Formula & Space group & Case & Method & Remark & Result \\
\hline
Ir(CH$_{2}$CHCH$_{2}$)$_{3}$* → Ir(CH$_{2}$CHCH$_{2}$)$_{2}$(CH$_{2}$CCH$_{2}$)* + H* on Ir(211) precovered with 7.7 O/nm² & - & 1.82 nm² cell & optB88-vdW//rev-vdW-DF2 & the same calculation in rev-vdW-DF2 missed its lab check on clean surfaces' barriers & transition-state energy relative to the adsorbed reactant 1.72 eV; TS energy vs. gas-phase reactant -0.66 eV \\
amorphous In-Zn-O with In:Zn = 1:5 & - & O atom (bonded to 1 In and 3 Zn; 3.88 Å from the defect) (the lower in shift of 2 such) at interstitial H (charge +1; as a hydroxyl; nearest metals Zn at 2.3 Å, Zn at 2.4 Å, Zn at 2.8 Å, Zn at 2.8 Å and Zn at 2.8 Å) & r2SCAN meta-GGA & not checked against measurements; a learned potential made the glass; without the cell's charged background, about 0.2 eV higher per unit of positive charge; with the core hole its sign may differ & initial-state contribution to the O 1s binding energy shift from the average over O atoms in the defect-free film 0.14 eV; initial-state O 1s core-level binding energy shift relative to the same atom in the defect-free structure 0.15 eV \\
β-Si$_{3}$N$_{4}$ & - & hafnium–vacancy complex (Hf$_{\mathrm{Si}}$–V$_{\mathrm{N}}$), charge -1, on the N site with 3 Si at 1.73 Å, atom: Hf with 4 N at 2.05 to 2.79 Å and 2 Si at 2.55 to 2.63 Å, part of the defect & HSE06 ΔSCF on r2SCAN geometries & such values missed their lab check, which had only other elements; the frozen core may make Hf's shifts 10 to 20% too large & Hf 4f core-level binding energy shift relative to substitutional Hf on the Si site in charge state 0 -1.37 eV \\
first intermediate in the aqueous cleavage of the Si-N bond of Si(NH2)(OH)2-NH2 (a cluster model of silicon nitride) by two HF & - & 3 further explicit waters, etchant at 1 mol/L, its parts already together, associative path; at this point: adduct & ωB97M-V/SMD//B3LYP-D4 & - & Si–N(leaving group) Wiberg bond index 0.44; net atomic charge of the silicon centre from intrinsic atomic orbitals 1.86 e; IAO charge q(N) of the leaving atom -0.78 e; Wiberg bond index (WBI) for the new Si-F bond 0.47 \\
pristine GaN(10$\bar{1}$0) & - & surface Ga atom (bonded to 3 N, and to Cl of the adsorbate; level with the adsorbate-free surface's top heavy atom) beside reacted AlCl3 (split into AlCl2 (on Ga and N) and Cl (on Ga)), coverage 1.01 per nm² & HSE06 ΔSCF on r2SCAN+rVV10 geometries & its lab check passed, but had no case like this; its calibration, in a metal, may not carry over; other products may be lower & Ga 2p3/2 binding energy (referenced to the vacuum level of the adsorbate-free surface, calibrated to one measured line) 1122.12 eV \\
rutile SnO$_{2}$ & - & technetium dopant on a tin site, charge +2, spin 1/2, about D2h symmetry, nucleus: O with 1 Tc at 1.89 Å and 2 Sn at 2.21 Å, 1.89 Å from the atom with the most spin, mean of 2 alike & HSE06 hybrid DFT & - & N$_{p}$↑ − N$_{p}$↓ in the atom's PAW sphere -0.024 electrons \\
reaction MoCl$_{4}$* + SiCl$_{3}$* → MoCl$_{3}$* + SiCl$_{4}$* on Mo/Si-terminated tetragonal MoSi$_{2}$(110) & - & - & optB88-vdW//rev-vdW-DF2 & the same calculation in rev-vdW-DF2 missed its lab check & activation barrier with respect to the separately adsorbed reactants 0.96 eV \\
Ge(001)-(2×1)-H surface & - & neutral N atom on Ge's site, 1.28 nm² cell & rev-vdW-DF2//r2SCAN+rVV10 & r2SCAN+rVV10 missed its lab check; includes a rearrangement of the surface; may include the trapping of the dopant's carrier & E$_{seg}$(9→3), inter-row site, negative = favourable 0.46 eV; segregation energy from the ninth to the fourth atomic layer (between the dimer rows), negative if favourable 0.35 eV \\
Ag & #225 & In-Mn pair (In on Ag's site and Mn on Ag's site), 108-site supercell, 2.97 Å apart, on lattice sites 2.90 Å apart, sharing 4 host neighbours & r2SCAN meta-GGA & - & μ(In) 0.02 μ_B; μ(Mn) 4.27 μ_B \\
(101) surface of α-cristobalite SiO$_{2}$ with 4.9 Q³ silanols per nm² & - & reaction O-Si(SiCl3)Cl2* + OH → O-Si(SiCl3)Cl(OH)* + Cl (ligand's substitution by a radical; following O-H* + Si2Cl6 → O-Si(SiCl3)Cl2* + HCl; the grafted Si is bonded to one O of the surface; SiCl3 = trichlorosilyl), 1.63 nm² cell & r2SCAN+rVV10 & so low a frequency is only rough & lower bound for the imaginary frequency ν‡ at the saddle point 66 1/cm \\
amorphous Ga-Zn-O with Ga:Zn = 1:5 & - & Zn atom (bonded to 4 O; 3.77 Å from the defect) at an O vacancy holding one H (charge +1; as H on metal; the missing O was bonded to 5 Zn; nearest metals Zn at 2.1 Å, Zn at 2.1 Å, Zn at 2.4 Å, Zn at 2.4 Å and Zn at 2.8 Å) & r2SCAN meta-GGA & not checked against measurements; a learned potential made the glass; without the cell's charged background, about 0.2 eV higher per unit of positive charge; with the core hole its sign may differ & initial-state contribution to the Zn 1s binding energy shift from the average over Zn atoms in the defect-free film -0.26 eV; initial-state Zn 1s core-level binding energy shift relative to the same atom in the defect-free structure 0.00 eV \\
RuAl(110) with 4.0 F per square nanometre adsorbed on its terrace & - & etch step *RuF + *F → RuF2(g) (the Ru is an adatom, and takes F from the terrace), 1.00 nm² cell & RPBE//r2SCAN+rVV10 & not checked against measurements; its electronic state is in doubt; r2SCAN+rVV10's magnetism here may be an artefact & surface reaction energy before product desorption 1.03 eV; reaction energy to the adsorbed product in its most stable configuration found 0.33 eV \\
TiZrPb$_{2}$O$_{6}$ & #160 & palladium at an interstitial site & r2SCAN with HSE06 band edges & a lower state may be missing; less sure for a partly filled d or f shell; the host's gap is unsure & trap level E$_{t}$ − E$_{v}$ (4+/2+) 0.95 eV; trap depth E$_{c}$ − E$_{t}$ (4+/2+) 2.93 eV \\
wurtzite AlN & - & carbon–lithium complex (C$_{\mathrm{N}}$–Li$_{\mathrm{Al}}$), charge 0, spin 1/2, about Cs symmetry, nucleus: Al with 3 N at 1.87 to 1.89 Å and 1 C at 2.21 Å, 2.21 Å from the atom with the most spin, mean of 2 alike & r2SCAN on HSE06 geometries & this charge is never the stable one; the isotropic part lacks core polarization & a$_{iso}$(²⁷Al) 24.0 MHz; axial part b of the aluminum-27 hyperfine interaction (A∥ = A$_{iso}$ + 2b) 8.86 MHz \\
baddeleyite (ZrO$_{2}$) & - & molybdenum dopant on a zirconium site, charge 0, spin 1, about C1 symmetry, nucleus: Zr with 7 O at 2.06 to 2.26 Å, 3.45 Å from the atom with the most spin & r2SCAN on HSE06 geometries & - & net unpaired spin inside the atomic Voronoi polyhedron 0.005 electrons \\
a shorted capacitor of polar (Pca21) Hf0.5Zr0.5O2 (001) between Mo(110) electrodes & - & 8 cation planes thick, ordered alloy, bcc Mo strained to fit the film, abrupt single-domain model, polarization counted from cubic fluorite, with Mg in place of all the outermost cations and 1 O removed for each outermost cation at its top interface, at the bottom electrode & LDA on r2SCAN+rVV10 geometries & the same calculation in r2SCAN+rVV10 missed its lab check; includes any change in the interface's bonding & ΔΦ$_{B}$ for electrons (P away from electrode − P toward electrode) 0.29 eV \\
ZrHfO$_{4}$ & #7 & manganese dopant on a hafnium site, polar orthorhombic phase, Hf and Zr in alternate (001) planes, charge 0, spin 3/2, about C1 symmetry, nucleus: O with 1 Mn at 2.05 Å, 2 Zr at 2.15 to 2.41 Å and 1 Hf at 2.29 Å, 2.05 Å from the atom with the most spin & r2SCAN on HSE06 geometries & - & ¹⁷O quadrupole coupling constant -3.07 MHz; net unpaired spin inside the atomic Voronoi polyhedron -0.008 electrons \\
CdTe (F-43m) with In replacing 3.12% of the Cd atoms (4.5×10²⁰ cm⁻³) & - & periodic array of neutral dopants, at the undoped r2SCAN+rVV10 lattice, no spin-orbit coupling & LAK on r2SCAN geometries & not checked against measurements; its carriers are neither clearly free nor bound; the conduction band edge is ill-defined & majority-spin energy shift due to doping of the lowest-lying state of the split conduction band bottom -0.238 eV; spectral weight of the lowest level arising from conduction-band-edge splitting in the majority-spin channel 71 %; doping-induced shift of the second-lowest sublevel of the split conduction band edge (majority spin) 0.349 eV; second-lowest split CB-edge level spectral weight, majority spin 28 % \\
hydroxylated h-La$_{2}$O$_{3}$(0001) with 10.0 OH/nm² & - & reaction OH* + aniline → NHPh* + H2O (surface group's replacement), 1.20 nm² cell & r2SCAN+rVV10 & the saddle covers only part of the step; the saddle may be that of another motion & Bader charge of reacting O (TS) -1.27 e; Bader charge of reacting N (TS) -1.25 e; Bader charge of reacting H (TS) 0.58 e \\
atomic F adsorbed on Ru/Si-terminated CsCl-type RuSi(110) precovered with 4.1 F per nm² & - & 0.97 nm² cell & rev-vdW-DF2 & this method missed its lab check on clean surfaces & chemisorption or physisorption energy (negative if bound) -4.53 eV; coverage-induced change in adsorption energy from the clean surface (positive if weaker) 0.18 eV \\
the reaction CH3CHCH2* → CH3CHCH* + H* on Al-terminated Ni2Al3(10-11) & - & - & r2SCAN+rVV10//rev-vdW-DF2 & not checked against measurements & reaction energy for separately adsorbed reactants and products 0.36 eV \\
pristine Si(001)(2×1) & - & band of the rock of BH2 bonded to C and Si (mixed with the antisymmetric Si-C stretch of C bonded to B and three Si; one mode per cell) at the reacting site after the step BH3(g) → BH2* + H* (at the two atoms of one dimer (bare Si and bare C)), 2.4 nm² cell & rev-vdW-DF2 & the product may have lower forms & band position (harmonic approximation) 870 1/cm \\
fcc Cu bicrystal with substitutional Ge at its Σ5 (310)[001] symmetric tilt boundary & - & one Ge atom per 0.20 nm² of boundary, pulled along its normal at 0 K with the lateral lattice held, 40-site bicrystal 3.6 Å across at its narrowest with boundaries 12 Å apart & DFT (PBEsol) & not checked against measurements & change in ideal tensile strength relative to the clean grain boundary -20.5 % \\
amorphous indium gallium zinc oxide with an atomic ratio of In:Ga:Zn = 2:3:1 & - & In atom (neighbours O at 2.06, 2.07, 2.09 and 2.09 Å; H at 1.86 Å; nearest metal Ga at 3.21 Å; 1.86 Å from the defect) at interstitial H (charge -1; as H on metal; nearest metals In at 1.9 Å, In at 2.0 Å, Ga at 2.7 Å, In at 3.1 Å and Zn at 3.2 Å) & r2SCAN meta-GGA & such values missed their lab check, which had only other elements; a learned potential made the glass; usually not the lowest form at this charge; includes a lasting rearrangement of the glass & C_Q(¹¹⁵In) 250 MHz; asymmetry parameter η of the electric field gradient tensor 0.55 \\
Nb$_{2}$O$_{5}$ (amorphous) & - & reaction Nb-O + HCl → Nb-Cl + H-O of one molecule with one Nb-O bond, lowest found in a search over such bonds & PBE0-D3(BJ) on r2SCAN+rVV10 geometries & the same calculation in r2SCAN+rVV10 missed its lab check on reaction energies; a learned potential made the glass; the search is unsure in glasses with a metal; the attacked bond doesn't fully break & overall reaction energy from the free gas molecule and guest-free glass to the product (negative if downhill) -1.06 eV \\
amorphous In-Ga-O with In:Ga = 2:1 & - & Ga atom (bonded to 4 O; 3.38 Å from the defect) at interstitial H (charge +1; as a hydroxyl; nearest metals In at 2.4 Å, In at 2.4 Å, In at 3.0 Å, Ga at 3.1 Å and Ga at 3.1 Å) & LAK on r2SCAN geometries & such values missed their lab check; a learned potential made the glass & ⁷¹Ga NMR quadrupolar coupling parameter C_Q 15.3 MHz \\
IrSi & #62 & S trapped at a vacancy of Ir, S next to 4 Si and 1 Ir & r2SCAN meta-GGA & - & nearest S–Si separation 2.19 Å; nearest S–Ir separation 2.35 Å; distance from S to the nearest ideal Ir lattice site (vacant) 0.64 Å \\
m-HfO$_{2}$ & - & osmium dopant on a hafnium site, charge -1, spin 1/2, about C1 symmetry, nucleus: Hf with 7 O at 2.05 to 2.23 Å, 3.16 Å from the atom with the most spin & PBEsol on HSE06 geometries & hardly checked against measurements for such a metal; the isotropic part lacks core polarization & isotropic hyperfine coupling constant of ¹⁷⁷Hf 23.9 MHz; ¹⁷⁷Hf dipolar HFC A$_{dip}$ (A∥ = A$_{iso}$ + 2A_dip) 0.63 MHz \\
α-GeSe & - & palladium dopant on a germanium site & r2SCAN+rVV10 & - & QTAIM charge of the Pd atom with the defect in the 0 charge state 0.07 e; QTAIM charge of the Pd atom with the defect in the -1 charge state 0.02 e; QTAIM charge of the Pd atom with the defect in the -2 charge state -0.08 e \\
zinc-blende ZnS & - & silver–aluminum complex (Ag$_{\mathrm{Zn}}$–Al$_{\mathrm{Zn}}$), charge 0, atom: Al with 4 S at 2.23 to 2.28 Å, part of the defect & PBEsol ΔSCF on r2SCAN geometries & such values missed their lab check, which had only other elements & Al 2p core-level binding energy shift relative to substitutional Al on the Zn site in charge state +1 -0.47 eV \\
InGaZnO$_{4}$ (amorphous, low density, 5.24 g/cm³) & - & In atom (neighbours O at 2.14, 2.15, 2.21, 2.21, 2.30 and 2.40 Å; nearest metal Ga at 3.14 Å; 4.56 Å from the defect) at an O vacancy holding one H (charge 0; as H on metal; the missing O was bonded to 2 Ga and 1 Zn; nearest metals Zn at 1.8 Å, Ga at 2.0 Å, Ga at 2.8 Å, Ga at 3.7 Å and Ga at 4.0 Å) & LAK on r2SCAN geometries & a learned potential made the glass; this form is never the stable one in HSE06 & spin-up minus spin-down s-electron count in the atomic PAW sphere 0.003 electrons; n$_{p}$↑ − n$_{p}$↓ within the atomic PAW sphere 0.002 electrons; d-projected spin population within the atomic PAW sphere 0.001 electrons \\
interstitial H at the coincidence interface of Si-terminated NiSi2(111) with O-terminated α-quartz SiO2(0001) & - & one solute atom per 0.88 nm², matched at 7:4 surface cells, rotated by 19.1°, SiO2 strained by 2.4% and 2.4% & DFT (PBEsol) & not checked against measurements; an idealized interface, with no sites tried inside the SiO2; the partner has distorted & most negative segregation energy from an interstitial site in bulk NiSi$_{2}$ (negative if segregation is favoured) -1.65 eV \\